Simulation summary

Ga<sub>2</sub>Te<sub>2</sub>ClBr (space group Cm)
functional: r2SCAN+rVV10+SOC
cell volume per atom: 31.7 Å³ per atom